Calculated properties

monoclinic HfO2 in P21/c, fluorine atom occupying an oxygen lattice site paired with a scandium atom occupying a hafnium lattice site, most stable geometry for each charge state
functional: HSE
remark: the supercell may bias an open shell's anisotropy; not checked against measurements
defect level E(+1/0) − Ev, hydrostatic strain with ΔV/V₀ = -1.5%: 0.238 eV
defect level E(+1/0) − Ev, hydrostatic strain with ΔV/V₀ = +1.5%: 0.256 eV
thermodynamic transition level ε(+1/0) relative to the valence band maximum under -2% biaxial strain in the (001) plane: 0.259 eV
thermodynamic transition level ε(+1/0) relative to the valence band maximum under +2% biaxial strain in the (001) plane: 0.281 eV
(+1/0) charge transition level above the VBM at -1% strain under uniaxial stress along [100]: 0.253 eV
(+1/0) charge transition level above the VBM at +1% strain under uniaxial stress along [100]: 0.232 eV

clean hexagonal La2O3(0001), O atom (bonded to H and C, and to La of the surface; donating an H bond to O) of intact adsorbed iPrOH, surface concentration Γ = 0.83 nm⁻²
functional: r2SCAN ΔSCF on r2SCAN+rVV10 geometries
remark: not checked against measurements
initial-state part of the O 1s shift (relative to O bonded to H and C in gaseous iPrOH): 0.03 eV

gaseous BCl2(StBu), name: (tert-butanethiolato)dichloroborane
functional: G0W0@ωB97X-D3(BJ)//ωB97X-D3(BJ)
ionization energy of occupied level 1, counted from the highest, degenerate levels grouped: 9.8 eV
ionization energy of occupied level 2, counted from the highest, degenerate levels grouped: 11.0 eV
ionization energy of occupied level 3, counted from the highest, degenerate levels grouped: 11.5 eV
ionization energy of occupied level 4, counted from the highest, degenerate levels grouped: 11.9 eV
ionization energy of occupied level 5, counted from the highest, degenerate levels grouped: 12.6 eV
ionization energy of occupied level 6, counted from the highest, degenerate levels grouped: 13.3 eV

alpha-AlF3 (01-12), 6-fold coordinated site, reaction Al(NH3)* + 3 F* → Al vacancy + AlF3(NH3)(g) at a top Al atom (originally bonded to 6 F), A = 1.92 nm² per surface cell
functional: HSE06-D3(BJ)//r2SCAN+rVV10
remark: not checked against measurements; a state may be metastable
desorption energy of the etching product: 5.27 eV

CO on Al/Co-terminated CoAl(110) at a CO precoverage of 6.6 per nm², lateral cell area: 0.91 nm²
functional: rev-vdW-DF2
minimum bond length from adsorbed-species carbon to surface cobalt: 1.75 Å
C–O bond length in the adsorbate: 1.16 Å

NiSi in Pnma, V impurity, chemical potentials bounded by the elemental phases or spontaneous vacancy formation, competing compounds not considered
functional: r²SCAN
remark: not checked against measurements
equilibrium Ea for interstitial diffusion from the ground-state site, Ni-rich: 3.63 eV
equilibrium Ea for interstitial diffusion from the ground-state site, Si-rich: 3.91 eV

otherwise clean Si(001)-2×1, with its top layer of Ge, reaction GeH3* → GeH2* + H* (decomposition of an adsorbed fragment; the group's H moves to a surface Ge atom that is three or more bonds from its site, and its Ge atom bonds to a surface Ge atom that is two bonds from its site) at the two atoms of one dimer (Ge-GeH3 and Ge-H), 2.36 nm² cell
functional: transition-state theory on r2SCAN+rVV10
remark: this method missed its lab check on barriers; a state with two lone dangling bonds may have a lower, spin-polarized form
common logarithm of the reaction rate constant over the barrier (s⁻¹) at T = 400 °C: 5.1
common logarithm of the reaction rate constant over the barrier (s⁻¹) at T = 600 °C: 6.7
common logarithm of the reaction rate constant over the barrier (s⁻¹) at T = 800 °C: 7.7
common logarithm of the reaction rate constant over the barrier (s⁻¹) at T = 1000 °C: 8.4

reaction Al(CH3)3I* + Cu* → Al(CH3)2I* + Cu(CH3)* on Al/Cu-terminated η2-CuAl(001) (axes b < c < a)
functional: RPBE//rev-vdW-DF2
remark: the barrier may be too low, as DFT didn't follow the whole path
activation barrier from reactants adsorbed at infinite separation: 0.40 eV

interstitial H in amorphous Ga-Zn oxide (Ga:Zn = 1:2), 156-atom sample no. 5
functional: HSE06 (relaxed in HSE06) + transition-state theory with r2SCAN prefactors
remark: a learned potential made the glass; the activation energy is too high, to judge by measurements
log₁₀ D_eff (cm² s⁻¹) at 100 °C, accounting for trapping in charge state -1, with the Fermi level at the conduction-band minimum: -19.7
log₁₀ D_eff (cm² s⁻¹) at 200 °C, accounting for trapping in charge state -1, with the Fermi level at the conduction-band minimum: -15.9
log₁₀ D_eff (cm² s⁻¹) at 300 °C, accounting for trapping in charge state -1, with the Fermi level at the conduction-band minimum: -13.5

IrH(PF3)4 adsorbed on N-precovered Ir(111) with 3.7 N atoms per nm², lateral cell area: 1.61 nm²
functional: optB88-vdW//rev-vdW-DF2
remark: the same calculation in rev-vdW-DF2 missed its lab check on clean surfaces; an adsorbed state may be short-lived
adsorption energy E_ads (negative = bound): -0.93 eV
ΔΔE_ads vs. clean surface (positive = weaker binding): -0.05 eV

reaction Ru(acac)2(CO)2* → Ru(acac)2(CO)* + CO* on Ru(0001) precovered with 4.4 C2H5 per nm², 1.59 nm² cell, acac: acetylacetonate
functional: r2SCAN+rVV10//rev-vdW-DF2
remark: the same calculation in rev-vdW-DF2 missed its lab check on clean surfaces' barriers; the layer rearranges into a higher form than its reference, and a lower one may exist; the search may have missed a lower arrangement of the layer; any barrier to entering the layer is left out
transition-state energy referenced to the vapour-phase reactant: -1.67 eV

amorphous In-Ga mixed oxide with a molar In-to-Ga ratio of 1:1, O atom (neighbours Ga at 1.86 Å (which has 4 O), In at 2.12 Å (5 O), In at 2.14 Å (5 O); 2.19 Å from the defect) at an O vacancy (charge +2; the missing O was bonded to 1 In and 2 Ga; nearest metals Ga at 1.8 Å, Ga at 2.3 Å, In at 2.5 Å, In at 3.1 Å and In at 3.4 Å)
functional: r²SCAN
remark: such values missed their lab check; a learned potential made the glass
nuclear quadrupole coupling constant C_Q of ¹⁷O: 5.25 MHz
asymmetry parameter of the nuclear quadrupole interaction: 0.58